α-cristobalite SiO2(101) slab with single (Q3) silanols at a coverage of 4.9 nm⁻², C atom (in C6H18N3Zr; bonded to 3 H and N; one of 6 alike) of the adsorbed product of the step O-H* + Zr(NMe2)4 → O-Zr(NMe2)3* + HNMe2, at a coverage of 0.61/nm² by r2SCAN ΔSCF on r2SCAN+rVV10 geometries (remark: not checked against measurements; the product may have lower forms) => core-level C 1s binding-energy shift (relative to C bonded to 3 H and N in gaseous Zr(NMe2)4, a mean over 8 such atoms) -0.22 eV, initial-state part of the C 1s shift (relative to C bonded to 3 H and N in gaseous Zr(NMe2)4, a mean over 8 such atoms) 0.43 eV, final-state (screening) part of the C 1s shift (relative to C bonded to 3 H and N in gaseous Zr(NMe2)4, a mean over 8 such atoms) -0.65 eV
hydroxylated monoclinic HfO2(-111) slab carrying 2.3 terminal OH groups, 2.3 bridging OH groups and 2.3 H2O molecules per square nanometer of surface, C atom (bonded to H, O and 2 C) of intact adsorbed iPrOH, at a coverage of 0.76/nm² by PBEsol ΔSCF on r2SCAN+rVV10 geometries (remark: not checked against measurements) => core-level C 1s binding-energy shift (relative to C bonded to H, O and 2 C in gaseous iPrOH) -0.46 eV